First-principles data

* L12 AuCu3 in Pm-3m, Pd substituting for Au, 1 in 8: r2SCAN+rVV10 density of states N(E) averaged over approximately EF ± 0.4 eV 0.266 states/eV per atom
* La5Pt2Sn in Fmmm, orthorhombic, neutral vacancy on the La sublattice (VLa) (site 1 of 3), supercell of 32 atoms: rev-vdW-DF2 density of states N(E) averaged over approximately EF ± 0.4 eV 1.032 states/eV per atom
* Au4Sn3 in I-43d, cubic: DFT-PBEsol density of states N(E) averaged over approximately EF ± 0.4 eV 0.360 states/eV per atom
* PtNi3Al4 in I4/mmm, tetragonal, In-on-Al substitution (InAl), 1 of 16 replaced: vdW-DF2 density of states N(E) averaged over approximately EF ± 0.4 eV 0.427 states/eV per atom
* A15 Nb3Te, Se-on-Te substitution (SeTe), 1 of 8 replaced: DFT-HSE06 density of states N(E) averaged over approximately EF ± 0.4 eV 0.403 states/eV per atom
* La5Ga2Sn in I4/mcm, neutral Ga-on-La antisite (14-fold site), 32-atom cell: DFT-r2SCAN density of states N(E) averaged over approximately EF ± 0.4 eV 0.935 states/eV per atom
* Au12CuIn3 in P4/mmm: DFT-PBEsol density of states N(E) averaged over approximately EF ± 0.4 eV 0.325 states/eV per atom
* Ni2AgIn in P-6m2, hexagonal, Cu-on-Ag substitution (CuAg) (site 2 of 3), 1 of 9 replaced: r2SCAN+SOC density of states N(E) averaged over approximately EF ± 0.4 eV 0.904 states/eV per atom
* La2Au2Ga in P4/mbm, Sr substituting for La, 1 in 12: DFT-r2SCAN density of states N(E) averaged over approximately EF ± 0.4 eV 0.663 states/eV per atom
* La3Rh2In3 in P-1, neutral La vacancy (14-fold site), 32-atom cell: DFT-PBEsol density of states N(E) averaged over approximately EF ± 0.4 eV 0.617 states/eV per atom
* Pt5InBi in P4/mmm, Cd substituting for Bi, 1 in 4: DFT-PBEsol density of states N(E) averaged over approximately EF ± 0.4 eV 0.489 states/eV per atom
* Y2Au in Pnma, orthorhombic: DFT-HSE06 density of states N(E) averaged over approximately EF ± 0.4 eV 0.651 states/eV per atom
* Nb6RhAu in Pm-3, cubic, Cd-on-Au substitution (CdAu), 1 of 4 replaced: r2SCAN+SOC density of states N(E) averaged over approximately EF ± 0.4 eV 0.933 states/eV per atom
* A15 V3Si in Pm-3n: DFT-PBEsol density of states N(E) averaged over approximately EF ± 0.4 eV 1.247 states/eV per atom
* Hf3NbCN2 in Imm2, orthorhombic, neutral vacancy on the Hf sublattice (VHf) (site 2 of 3), supercell of 35 atoms: DFT-PBEsol density of states N(E) averaged over approximately EF ± 0.4 eV 0.435 states/eV per atom
* Nb2MoRu4Ag in P4/mmm, tetragonal, neutral vacancy on the Ag sublattice (VAg), supercell of 32 atoms: DFT-HSE06 density of states N(E) averaged over approximately EF ± 0.4 eV 0.478 states/eV per atom
* BaCuSn in P6_3/mmc, hexagonal, neutral vacancy on the Ba sublattice (VBa), supercell of 24 atoms: DFT-r2SCAN density of states N(E) averaged over approximately EF ± 0.4 eV 0.771 states/eV per atom
* Mn2FeB2 in P4/mbm, tetragonal, S-on-B substitution (SB), 12.5% S substitution: DFT-HSE06 density of states N(E) averaged over approximately EF ± 0.4 eV 0.219 states/eV per atom, spin polarization near EF -10.78 %, total spin magnetic moment of the cell 35.76 μB, maximum atom-resolved spin moment 3.472 μB
* Mg6YAg4 in P-6m2, hexagonal, Li-on-Mg substitution (LiMg) (13-fold site), 1 of 18 replaced: DFT-PBEsol density of states N(E) averaged over approximately EF ± 0.4 eV 0.430 states/eV per atom
* LaV6Sn6 in P6/mmm, hexagonal: BLYP density of states N(E) averaged over approximately EF ± 0.4 eV 0.682 states/eV per atom
* Au9Ag2Sn in P4/mmm, tetragonal: vdW-DF3-opt1 density of states N(E) averaged over approximately EF ± 0.4 eV 0.342 states/eV per atom
* TaMoS2Se2 in P3m1, trigonal, neutral Mo-on-Se antisite defect (MoSe) (site 1 of 4), supercell of 36 atoms: DFT-r2SCAN density of states N(E) averaged over approximately EF ± 0.4 eV 0.450 states/eV per atom
* ScHfP2 in I4_1/amd, tetragonal, Mo-on-Hf substitution (MoHf), 1 of 8 replaced: r2SCAN+SOC density of states N(E) averaged over approximately EF ± 0.4 eV 0.313 states/eV per atom
* Zr2PtPdGa2 in P-6m2, hexagonal, neutral vacancy on the Zr sublattice (VZr), supercell of 36 atoms: r2SCAN+SOC density of states N(E) averaged over approximately EF ± 0.4 eV 0.600 states/eV per atom